DFT results

Within HSE06 on r²SCAN geometries, an O atom (neighbours Ga at 1.82 Å (which has 3 O), Ga at 1.85 Å (4 O), Zn at 1.97 Å (4 O); 2.85 Å from the defect) at an O vacancy (charge +1; the missing O was bonded to 1 In, 1 Ga and 1 Zn; nearest metals Ga at 1.7 Å, Zn at 2.1 Å, In at 2.4 Å, Zn at 3.0 Å and Ga at 3.5 Å) in InGaZnO<sub>4</sub> in the amorphous state (remark: not checked against measurements; a learned potential made the glass; this form is never the stable one in HSE06) is found to have a one-third of the trace of the ¹⁷O hyperfine tensor of -40.7 MHz, an oxygen-17 principal hyperfine parameter A of smallest magnitude of -30.7 MHz, a ¹⁷O hyperfine principal value (intermediate in magnitude) of -31.3 MHz and a largest-magnitude principal component of the oxygen-17 hyperfine interaction of -60.0 MHz.
Within r²SCAN, an O atom (neighbours Zn at 1.89 Å (which has 3 O), Ga at 1.93 Å (4 O), Zn at 2.02 Å (4 O), Zn at 2.31 Å (5 O); 2.36 Å from the defect) at an O vacancy (charge +1; the missing O was bonded to 1 Ga and 2 Zn; nearest metals Ga at 1.8 Å, Zn at 2.1 Å, Zn at 2.3 Å, Zn at 3.2 Å and Ga at 3.4 Å) in amorphous gallium-zinc oxide (1:2 Ga:Zn) (remark: not checked against measurements; a learned potential made the glass; it may ionize in a larger cell; this form is never the stable one in HSE06) is found to have a one-third of the trace of the ¹⁷O hyperfine tensor of -114 MHz, an oxygen-17 principal hyperfine parameter A of smallest magnitude of -104 MHz, a ¹⁷O hyperfine principal value (intermediate in magnitude) of -104 MHz and a largest-magnitude principal component of the oxygen-17 hyperfine interaction of -135 MHz.